At the transition-state theory on rev-vdW-DF2//r2SCAN+rVV10 (no better than guessing on published processes) level, the initial uptake of tricarbonyl(trimethylenemethane)ruthenium with no inhibitor on Ta(110) (clean) vs. a-SiO2 (4.1 OH nm⁻²) (precursor at 10 Pa) (remark: this method missed its lab check on sticking probabilities; first steps on ideal surfaces, not a film's selectivity; one patch of a glass that a learned potential made; the limits are for a further step that takes 1 s or no time; the reference surface relaxed to a lower form; the slab has a lower form; this approach missed its lab check on selectivity; uptake on Ta(110) may be too high) shows a lower bound on log10 of the ratio of uptake rates, Ta(110) to SiO2, at 250 °C of 7.9, a lower bound on log10 of the ratio of uptake rates, Ta(110) to SiO2, at 350 °C of 7.5, a log10(uptake rate on Ta(110) / uptake rate on SiO2) at 250 °C, upper limit of 10.3 and a log10(uptake rate on Ta(110) / uptake rate on SiO2) at 350 °C, upper limit of 11.6.